Computed values

At the DFT (PBE) level, In2AlGaO6 [R3] (+2.4% biaxial strain in the (0001) plane, other dimensions held) shows a mean biaxial stress (tension positive) of 9.958 GPa. At the GFN1-xTB (tight binding) level, trigonal SnSi$_5$C$_6$ [P3m1, No. 156] (+4.5% strain along [0001], no Poisson relaxation) shows a strain-induced change in total energy of 28.97 meV atom⁻¹ and a uniaxial stress σ (positive in tension) of 17.07 GPa. According to DFT (PBEsol), rhombohedral Zr$_2$WSiO$_8$ [R3m, No. 160] (+1.5% uniaxial deformation along [0001]) has a strain-induced change in total energy of 1.148 meV atom⁻¹ and a uniaxial stress σ (positive in tension) of 1.008 GPa. According to HSE06@PBE, rhombohedral lithium hexafluorophosphate [R$\bar{3}$, No. 148] has a calculated bandgap energy of 10.09 eV. According to PET-OMAD-S (machine-learned potential), orthorhombic MgCd$_2$SSe$_2$ [Imm2, No. 44] has a lowest zone-center optical phonon frequency (negative if imaginary) of 40.76 cm-1. At the DFT (PBE) level, Ge7Si3 [R3m] (-1.6% biaxial strain in the (10-10) plane) (remark: doubtful: the gap is so narrow that the bands may be inverted) shows a m$_h$* (harmonic average over directions) of 0.083 m_0. According to SevenNet-l3i5 (machine-learned potential), hexagonal HfCoGa [P$\bar{6}$2m, No. 189] (-4.5% (10$\bar{1}$0) biaxial strain) has a volume of 14.9 Å³/atom. According to DFT (PBEsol), cubic Ir$_3$Pd [Pm$\bar{3}$m, No. 221] has a volume of 14.2 Å³/atom. At the DFT (PBEsol) level, orthorhombic LaBi$_2$AlO$_6$ [Pmn2$_1$, No. 31] shows a volume of 15.4 Å³/atom. At the PW91 level, an isolated sheet of ZrSnSe$_4$ (+1.2% in-plane biaxial strain) shows a mean density of states in a window of roughly ±0.2 eV centred on E$_F$ of 0.198 states/eV per atom. According to DFT (PBEsol), B2 FeRh [Pm-3m] (-4.5% biaxial strain in the (001) plane, other dimensions held) has a calculated bandgap energy of 0.00 eV. According to DFT-LDA, Ga2TeSe [P-6m2] has a volume of 26.5 Å³/atom. At the Stillinger-Weber (force field) level, trigonal CdHgTe$_2$ [P3m1, No. 156] (P3m1 ordering, 25% unlike pairs) shows an E$_{rel}$ (reference: P3m1 ordering, 38% unlike pairs) of 0.000 meV atom⁻¹. At the DFT (PBEsol) level, cubic stannic sulfide [Fd$\bar{3}$m, No. 227] (+1.6% uniaxial deformation along [111]) shows a volume of 23.4 Å³/atom. At the LDA (VWN) level, Nb5Si3 [I4/mcm] (on the lattice of Nb5Ge3) shows a mean density of states in a window of roughly ±0.4 eV centred on E$_F$ of 0.456 states/eV per atom. At the DFT-LDA level, monoclinic SnSi [P2$_1$, No. 4] shows a mean density of states in a window of roughly ±0.4 eV centred on E$_F$ of 0.173 states/eV per atom. According to MACE-MPA-0 (machine-learned potential), rhombohedral SnSi$_3$ [R3m, No. 160] has a volume of 24.0 Å³/atom. According to PBEsol+D3, monoclinic Cu$_3$In$_2$AlO$_6$ [C2/m, No. 12] (remark: doubtful) has a m$_h$* (harmonic average over directions) of 1.293 m_0. According to PBE0@PBE, GeSi2O6 [C222] has a calculated bandgap energy of 7.33 eV. At the DFT (PBE) level, tetragonal TaSbO$_5$ [I4mm, No. 107] shows a calculated minimum direct band gap of 1.891 eV. At the SevenNet-0 (machine-learned potential) level, tetragonal SrPbTi$_2$O$_6$ [I4mm, No. 107] shows a lowest zone-center optical phonon frequency (negative if imaginary) of 76.57 cm-1. According to r2SCAN meta-GGA, rhombohedral Li$_2$NbOsO$_6$ [R3, No. 146] has a mean density of states in a window of roughly ±0.2 eV centred on E$_F$ of 0.587 states/eV per atom. According to r2SCAN meta-GGA, orthorhombic Ta$_2$CN [Imm2, No. 44] (Imm2 ordering, 75% unlike pairs) has a volume of 11.1 Å³/atom. At the DFT (PBEsol) level, monoclinic V$_2$SeS [C2/m, No. 12] (-0.75% uniaxial deformation along [010]) shows a mean density of states in a window of roughly ±0.2 eV centred on E$_F$ of 0.993 states/eV per atom, a strain-induced change in total energy of 0.487 meV atom⁻¹ and a uniaxial stress σ (positive in tension) of -1.278 GPa.